Calculated properties

Compound, System, Method, Remark, Integrated s spin density within the atom's PAW sphere [electrons]
amorphous InGaZnO4 cooled from the melt at 3 K/ps, "H atom (no metal; nearest O at 2.88 and 2.93 Å; H at 0.767 Å) at an O vacancy holding two H (charge +1; as H2; the missing O was bonded to 1 In, 1 Ga and 1 Zn; nearest metals In at 2.1 Å, Zn at 2.4 Å, Zn at 2.9 Å, Ga at 3.0 Å and Ga at 3.2 Å)", LAK on r²SCAN geometries, a learned potential made the glass; it may ionize in a larger cell; this form is never the stable one in HSE06, -0.008